Computed values

When niobium diffusion along the Σ11 (113)[1-10] symmetric tilt grain boundary in face-centered cubic rhodium is calculated with DFT (r2SCAN) (remark: this method missed its lab check), the energy change on segregation from the lowest-energy site in bulk Rh (negative if energetically favourable) is -0.05 eV.